Formula; Space group; Method; ΔE_f [eV/atom]
Li4Ge5O12; P-1; r²SCAN+rVV10; -2.05
AgInMo2O8; C2; HSE06; -1.59
Al3BC3; P6_3/mmc; r²SCAN+rVV10; -0.21
GaNb3N; Cmcm; r²SCANh; -0.84